Simulation summary

| formula | functional | remark | enthalpy of reaction at 298 K [kJ/mol] |
|---|---|---|---|
| gas-phase oxygen atom transfer (OAT) reaction of PtCl2(CO)2 with N2O forming PtOCl2(CO)2 and N2 | PBE0-D3(BJ)//ωB97X-D3(BJ) | the same calculation in ωB97M-V missed its lab check on transition metals' reaction enthalpies; a species has a lower, rearranged form; strong spin-orbit coupling is left out | 179.7 |